DD-PBE0 on HSE06 geometries predicts that interstitial Ru in monoclinic HfO2 (P21/c) (charge +3, spin 1/2, about Ci symmetry, nucleus: Hf with 7 O at 2.03 to 2.22 Å, 3.0 Å from the atom with the most spin, mean of 2 alike) has a Voronoi spin population of the atom of 0.000 electrons.
hybrid DFT (HSE06) gives a carbon–silicon divacancy in 4H-SiC (P6₃mc) (4H polytype, charge -3, spin 1/2, on the hexagonal site of C and the quasi-cubic site of Si, about Cs symmetry, nucleus: Si with 4 C at 1.87 to 1.89 Å, 3.03 Å from the atom with the most spin) a Voronoi spin population of the atom of 0.018 electrons, a s-orbital spin population in the atom's PAW sphere of 0.003 electrons, an atomic p spin population ρ_p (PAW sphere) of 0.004 electrons and a d-projected spin magnetization within the atom's PAW sphere of 0.004 electrons.
PBEsol on HSE06 geometries predicts that Y at an interstitial site in diamond cubic Si (Fd3̄m) (charge +1, spin 1, about C3v symmetry, nucleus: Si with 4 Si at 2.31 to 2.35 Å, 4.87 Å from the atom with the most spin, mean of 3 alike) (remark: the ground state is unsure) has a Voronoi spin population of the atom of 0.010 electrons.
PBEsol on HSE06 geometries predicts that a vacancy of Si next to interstitial H in Si2N2O (Cmc21) (charge -2, spin 1/2, about C1 symmetry, nucleus: Si with 1 O at 1.62 Å and 3 N at 1.69 to 1.75 Å, 1.69 Å from the atom with the most spin) has a Voronoi spin population of the atom of 0.002 electrons.
PBEsol on HSE06 geometries gives an O-on-N substitution adjacent to a vacant Al site in wurtzite AlN (charge -1, spin 1/2, about C1 symmetry, nucleus: Al with 4 N at 1.87 to 1.89 Å, 1.88 Å from the atom with the most spin) a Voronoi spin population of the atom of 0.005 electrons.
PBEsol on HSE06 geometries gives interstitial O in cubic Y2O3 (Ia-3) (charge +1, spin 1/2, about C1 symmetry, nucleus: Y with 6 O at 2.16 to 2.32 Å, 2.29 Å from the atom with the most spin) a Voronoi spin population of the atom of -0.005 electrons.
PBEsol on HSE06 geometries predicts that a N-on-O substitution adjacent to a P-on-Si substitution in alpha-quartz SiO₂ (P3₂21) (charge -1, spin 1/2, about C1 symmetry, nucleus: Si with 4 O at 1.61 to 1.62 Å, 3.03 Å from the atom with the most spin) (remark: this charge is never the stable one) has a Voronoi spin population of the atom of 0.007 electrons.
PBEsol on HSE06 geometries gives a vacant Al site in θ-Al₂O₃ (C2/m) (charge -2, spin 1/2, on the Al site with 4 O at a mean 1.77 Å, about Cs symmetry, nucleus: Al with 4 O at 1.75 to 1.77 Å, 4.31 Å from the atom with the most spin, mean of 2 alike) a Voronoi spin population of the atom of 0.001 electrons.
DD-PBE0 on HSE06 geometries predicts that a C-on-Si substitution adjacent to a C-on-Si substitution in beta-Si₃N₄ (charge +1, spin 1/2, about Cs symmetry, nucleus: Si with 4 N at 1.71 to 1.77 Å, 3.95 Å from the atom with the most spin, mean of 2 alike) has a Voronoi spin population of the atom of 0.003 electrons.
hybrid DFT (HSE06) gives an oxygen–tin divacancy in rutile SnO₂ (P4₂/mnm) (charge -1, spin 1/2, about C1 symmetry, nucleus: Sn with 6 O at 1.93 to 2.13 Å, 2.09 Å from the atom with the most spin) a Voronoi spin population of the atom of -0.005 electrons, a s-orbital spin population in the atom's PAW sphere of -0.004 electrons, an atomic p spin population ρ_p (PAW sphere) of -0.007 electrons, a d-projected spin magnetization within the atom's PAW sphere of -0.001 electrons and a N_f↑ − N_f↓ in the atom's PAW sphere of 0.002 electrons.
DD-PBE0 on HSE06 geometries gives a germanium–silicon divacancy in zinc-blende SiGe (F4̄3m) (an ordered alloy, charge -1, spin 1/2, about C1 symmetry, nucleus: Ge with 4 Si at 2.41 to 2.60 Å, 5.32 Å from the atom with the most spin) (remark: the ground state is unsure; sensitive to the k-mesh) a Voronoi spin population of the atom of 0.033 electrons.
hybrid DFT (HSE06) predicts that Si on Hf's site in HfSiO4 (I41/amd) (charge -1, spin 1/2, about C1 symmetry, nucleus: Si with 3 O at 1.74 to 1.78 Å, part of the defect and with the most spin) has a Voronoi spin population of the atom of 0.618 electrons, a s-orbital spin population in the atom's PAW sphere of 0.274 electrons, an atomic p spin population ρ_p (PAW sphere) of 0.146 electrons and a d-projected spin magnetization within the atom's PAW sphere of 0.003 electrons.
hybrid DFT (HSE06) gives a N-on-O substitution adjacent to a vacant La site in A-type La₂O₃ (charge +1, spin 1/2, on the O site with 4 La at a mean 2.39 Å, about C1 symmetry, nucleus: La with 7 O at 2.35 to 2.61 Å and 1 N at 2.96 Å, 2.96 Å from the atom with the most spin) a Voronoi spin population of the atom of 0.003 electrons and a N_f↑ − N_f↓ in the atom's PAW sphere of 0.001 electrons.